Simulation summary

## CdSe [P6$_{3}$mc], wurtzite, (0001)[2-1-10] shear, all other stress components relaxed
r²SCAN results
Cd-Se bond length (most elongated bond of this type) under a shear strain of 17.5%: 2.679 Å
Cd-Se bond length (most elongated bond of this type) under a shear strain of 21%: 2.687 Å
Cd-Se bond length (most elongated bond of this type) under a shear strain of 24.5%: 2.695 Å
Cd-Se bond length (most elongated bond of this type) under a shear strain of 28%: 2.704 Å
Cd-Se bond length (most elongated bond of this type) under a shear strain of 31.5%: 2.713 Å